First-principles data

| formula | space group | system | method | remark | workfunction [eV] |
|---|---|---|---|---|---|
| (110)-oriented monoclinic ordered Hf<sub>0.5</sub>Ti<sub>0.5</sub>Ge<sub>2</sub> surface | C2/m | 8.9 Å film | optB88-vdW | - | 4.29 |
| (101)-oriented tetragonal Nb<sub>5</sub>Al<sub>3</sub> surface | I4/mcm | 11.3 Å film | GGA-PBEsol | - | 4.23 |
| Pd<sub>3</sub>AuSn | - | (001)-oriented film, about 9 Å thick (on the ordered crystal's own axes), with Sb for the outermost Sn | GGA-PBEsol | - | 4.97 |
| NbAu2 | P6/mmm | (10-10) surface, 12.0 Å film | HSEsol+SOC | - | 5.48 |
| (110)-oriented cubic LiMoOsAl surface | F-43m | 6.4 Å film | MS-PBEl | - | 3.94 |
| (100)-oriented tetragonal NbRuNiAl surface | I-4m2 | 6.0 Å film | r2SCAN+rVV10 | - | 4.38 |
| monoclinic TaPtSe<sub>3</sub>Te | Cm | 2D form, 2 layers | HSE06+D3(BJ) | doubtful | 4.29 |
| (10-10)-oriented hexagonal Y<sub>2</sub>Ir<sub>3</sub>Ga surface | P6<sub>3</sub>/mmc | 9.5 Å film | r2SCAN meta-GGA | - | 3.44 |
| (010)-oriented monoclinic Ti<sub>5</sub>CrN<sub>6</sub> surface | C2/m | 4.4 Å film | HSE06 hybrid DFT | not the ground state; doubtful | 3.33 |
| (100)-oriented tetragonal AgAl<sub>3</sub> surface | P4/nmm | 12.9 Å film | HSE06 hybrid DFT | - | 4.12 |
| BaPd4B | Pnma | (001) surface, 6.0 Å film | HSE06 hybrid DFT | - | 2.74 |
| (10-10)-oriented hexagonal Y<sub>2</sub>ScGa<sub>6</sub> surface | P6/mmm | 12.7 Å film | DFT-LDA | - | 4.33 |
| Ba2MgSn6 | P-3m1 | (10-10) surface, 18.0 Å film | HSE06 hybrid DFT | - | 2.84 |
| (001)-oriented tetragonal CrPd<sub>4</sub> surface | I4/m | 3.9 Å film | GGA-PBEsol | not the ground state | 4.98 |
| BaSnBi2 | - | (001) film, about 9 Å thick (on the ordered crystal's own axes), with P for the outermost Bi | rev-vdW-DF2 | doubtful: the cells may differ in a second way, such as a distortion that only some of them made, so their differences needn't come from the stated change | 3.86 |
| CaLa2Zn | Immm | (001) surface, 18.4 Å film | HSE06 hybrid DFT | - | 2.50 |